Simulation summary

Compound & Space group & System & Functional & Remark & Smallest-magnitude principal value of the ²⁹Si hyperfine tensor [MHz] & ²⁹Si hyperfine parameter A$_{2}$ (principal values ordered by magnitude) [MHz] & ²⁹Si HF tensor principal value A$_{ii}$ (largest in magnitude) [MHz] \\
\hline
α-quartz SiO$_{2}$ & P3$_{2}$21, #154 & complex formed by carbon substituting for oxygen and carbon substituting for silicon, charge -1, spin 1/2, about C1 symmetry, nucleus: Si with 4 O at 1.65 to 1.75 Å and 1 C at 2.08 Å, 2.08 Å from the atom with the most spin & DFT-HSE06 & this charge is never the stable one; the isotropic part lacks core polarization & 27.8 & 28.5 & 31.1 \\